Computed values

When monoclinic RbKRuO4 (P2_1/m, No. 11) is calculated with r²SCAN, the mean Bader charge (Rb) is 0.89 e, the mean Bader charge (K) is 0.87 e, the mean Bader charge (Ru) is 2.04 e and the mean Bader charge (O) is -0.95 e. When orthorhombic yttrium sulfofluoride (YSF) (Pnma, No. 62) is calculated with r²SCAN, the mean Bader charge (Y) is 2.20 e, the mean Bader charge (S) is -1.37 e and the mean Bader charge (F) is -0.83 e. When monoclinic Ag2Zn (C2/c, No. 15) is calculated with r²SCAN, the mean Bader charge (Ag) is -0.15 e and the mean Bader charge (Zn) is 0.29 e. We ran r²SCAN on Zr3IrPd (Cmcm) and found that its mean Bader charge (Zr) is 1.21 e, its mean Bader charge (Ir) is -2.11 e and its mean Bader charge (Pd) is -1.29 e. When orthorhombic ordered Hf0.5Ti0.5 (Cmcm, No. 63) is calculated with r²SCAN, the mean Bader charge (Hf) is 0.04 e and the mean Bader charge (Ti) is -0.04 e. When monoclinic Y4Sc3S8 (C2/m, No. 12) is calculated with r²SCAN, the mean Bader charge (Y) is 1.83 e, the mean Bader charge (Sc) is 1.67 e and the mean Bader charge (S) is -1.54 e. We ran r²SCAN+rVV10 on orthorhombic C12H8Br2MnN4 (Pnnm, No. 58) and found that its mean Bader charge (Mn) is 1.39 e, its mean Bader charge (C) is 0.36 e, its mean Bader charge (N) is -1.31 e, its mean Bader charge (H) is 0.11 e and its mean Bader charge (Br) is -0.70 e. When tetragonal Sr2Cu4AuAs3 (P-4m2, No. 115) is calculated with r²SCAN, the mean Bader charge (Sr) is 1.42 e, the mean Bader charge (Cu) is 0.08 e, the mean Bader charge (Au) is -0.63 e and the mean Bader charge (As) is -0.85 e. We ran r²SCAN on tetragonal LaAg2GaGe (P4/nmm, No. 129) and found that its mean Bader charge (La) is 1.58 e, its mean Bader charge (Ag) is -0.53 e, its mean Bader charge (Ga) is 0.01 e and its mean Bader charge (Ge) is -0.53 e. We ran r²SCAN+rVV10 on tetragonal AgIn5Se4S4 (P-42m, No. 111) and found that its mean Bader charge (Ag) is 0.29 e, its mean Bader charge (In) is 1.22 e, its mean Bader charge (Se) is -0.70 e and its mean Bader charge (S) is -0.90 e. We ran r²SCAN on tetragonal La2Rh3AuGa4 (P-4m2, No. 115) and found that its mean Bader charge (La) is 1.61 e, its mean Bader charge (Rh) is -1.03 e, its mean Bader charge (Au) is -0.96 e and its mean Bader charge (Ga) is 0.21 e. When orthorhombic LaIrIn4 (Pmma, No. 51) is calculated with r²SCAN, the mean Bader charge (La) is 1.39 e, the mean Bader charge (Ir) is -1.44 e and the mean Bader charge (In) is 0.01 e. We ran r²SCAN+rVV10 on monoclinic Ba12Pt5P (C2/m, No. 12) and found that its mean Bader charge (Ba) is 0.88 e, its mean Bader charge (Pt) is -1.73 e and its mean Bader charge (P) is -1.87 e. We ran r²SCAN+rVV10 on Rb2KGdI6 (C2) and found that its mean Bader charge (Rb) is 0.82 e, its mean Bader charge (K) is 0.83 e, its mean Bader charge (Gd) is 1.90 e and its mean Bader charge (I) is -0.73 e. We ran r²SCAN+rVV10 on monoclinic Na2Tl3GaI6 (C2/m, No. 12) and found that its mean Bader charge (Na) is 0.87 e, its mean Bader charge (Tl) is 0.58 e, its mean Bader charge (Ga) is 0.56 e and its mean Bader charge (I) is -0.67 e. When Ta3Fe2 (P4/mmm) is calculated with r²SCAN, the mean Bader charge (Ta) is 0.54 e and the mean Bader charge (Fe) is -0.82 e.